Calculations on HfTiV₂O₈ (P1, triclinic) with PBEsol yield a mean distance from Hf to its 6 nearest neighbours of 2.072 Å. Calculations on Au₃Ag₄In₅ (Cm, monoclinic) with PBEsol yield a formation energy of -0.09 eV per atom.